LAK ΔSCF on r²SCAN geometries run on amorphous InGaZnO4, O atom (of those within 4 Å) whose 1s level changes most at an O vacancy holding one H (charge -1; with two electrons trapped on metals) (remark: not checked against measurements; a learned potential made the glass; some sites may ionize in a larger cell; some sites aren't minima in HSE06; some sites include a lasting rearrangement of the glass; most sites are probably less stable than at charge +1) finished: 1-sigma scatter of the oxygen 1s core-electron binding energy shift (ΔCEBE) across 47 sites = 0.51 eV